A vacancy–vacancy defect pair (VO–VO) in ordered Hf₀.₅Zr₀.₅O₂ in #7 (Hf2Zr1-coordinated O site (⟨d⟩ 2.11 Å) and Hf2Zr2-coordinated O site (⟨d⟩ 2.19 Å), net magnetization 0 μB at charge +2, 1 μB at charge +1) was studied in HSE06 (remark: the host also self-traps holes; such values missed their lab check), where its free-to-bound emission linewidth at 0 K (hole capture in charge state +1) equals 0.48 eV. A sulfur–iron defect pair (SN–FeGa) in hexagonal GaN (global-minimum configuration found for each charge state) was studied in DD-r2SCAN (remark: not checked against measurements), where its V_rel (q = 0) equals 13.9 Å^3, its strain derivative of the formation energy in charge state 0 under tensile biaxial strain in the (001) plane equals -300 meV/%, its rate of change of the formation energy with uniaxial-stress tensile strain along [100], q = 0, lowest value over orientations equals -109 meV/% and its strain derivative of the defect formation energy for uniaxial stress along [100] (tensile strain positive), charge state 0, maximum over defect orientations equals -97 meV/%. Within HSE06 ΔSCF, an O atom (bonded to 1 H at 0.96 Å, 1 Zn at 2.01 Å and 2 In at 2.21 to 2.46 Å; bonded to the added H; 2.0 Å into the amorphous InGaZnO4 from the interface) at an O vacancy with added H (charge +3; 1.6 Å into the amorphous InGaZnO4 from the interface) in a stack of Al₂O₃ on InGaZnO₄ (both amorphous) (remark: atoms' shifts narrowly missed their lab check; one small model of the interface; includes a wider rearrangement of the stack; an unsure alignment; atoms move off their sites; the passivant doesn't stay bonded at the defect) is found to have an O 1s BE shift vs. the same atom without the defect of 3.36 eV. A lithium–gold defect pair (Liᵢ–Au(Si)) in Si-I (charge -2, atom: Au with 4 Si at 2.33 to 2.40 Å and 1 Li at 2.40 Å, part of the defect) was studied in r2SCAN ΔSCF (remark: such values missed their lab check, which had only other elements; the reference defect: the ground state's spin is unsure; one k-point can split like atoms by about 0.3 eV; the frozen core may make Au's shifts too large), where its initial-state contribution to the Au 4f core-level shift relative to substitutional Au on the Si site in charge state -1 equals -0.90 eV. Within PBEsol ΔSCF on r2SCAN+rVV10 geometries, an O atom (in H2O; bonded to 2 H, and to Al of the surface; donating 2 H bonds to O) of reacted OH (turned into H2O (with H from the slab, on Al)) on amorphous Al₂O₃ bearing 7.2 OH groups per square nanometer (θ = 0.90 nm⁻²) (remark: its lab check passed, but had no case like this; one small patch, and a learned potential made the glass; the surface is metastable, as it has a lower form; other products may be lower) is found to have an O 1s BE (vs. E_vac of the adsorbate-free surface, one-point calibration to experiment) of 537.86 eV and a ΔBE(O 1s) vs. the substrate peak of 1.82 eV. Within HSE06 ΔSCF, an O atom (bonded to 3 Si at 1.82 to 1.84 Å; 0.3 Å from the defect's centre; 2.5 Å into the 4H-SiC from the interface) at a C vacancy (charge +1; spin moment 1 μB; 2.2 Å into the 4H-SiC from the interface) in a stack of SiO₂ on a 4H-SiC(112̄0) substrate (remark: atoms' shifts narrowly missed their lab check; one small model of the interface; the mean of any spin-split line; atoms move off their sites; includes this model's interface dipole) is found to have a ΔBE(O 1s) vs. the interior mean of defect-free amorphous SiO₂ of 1.32 eV. The reaction Cr(CO)6 → Cr(CO)5* + CO (neutral ligand's displacement) on m-HfO₂(1̄11) surface with mixed hydroxylation, 2.3 bridging and 2.3 terminal OH per nm² (lateral cell area of 1.31 nm²) was studied in r2SCAN+rVV10, where its Bader charge on the reacting O atom in the transition state equals -1.24 e, its Bader charge on the reacting Cr atom in the transition state equals 1.29 e and its Bader charge on the reacting C atom in the transition state equals 1.17 e. Within r²SCAN, Ni in bcc Mo (at the Σ3 (110) twist GB) (Mo-site substitution, solute areal density 2.37 nm⁻²) is found to have a smallest distance between an nickel atom and any molybdenum atom of 2.64 angstrom, a Bader charge of the Ni solute of -0.52 e and an expansion normal to the boundary relative to the clean boundary of -0.08 angstrom.